Calculated properties

Within PBEsol on HSE06 geometries, Lu on Hf's site next to Ti on Hf's site in monoclinic HfO2 (P21/c) (charge +2, spin 3/2, about C1 symmetry) is found to have a spin population summed over all Hf atoms of -0.08 electrons, a spin population summed over all Lu atoms of 0.02 electrons, a spin population summed over all O atoms of 3.11 electrons and a spin population summed over all Ti atoms of -0.04 electrons.